Calculated properties

Pb3Te2I2 [C2/m] by r2SCAN+rVV10 → hole eff. mass (b direction) 0.11 m_0, mh at 12° to [100] 0.31 m_0, m* of holes at 12° from the normal to (001) 6.2 m_0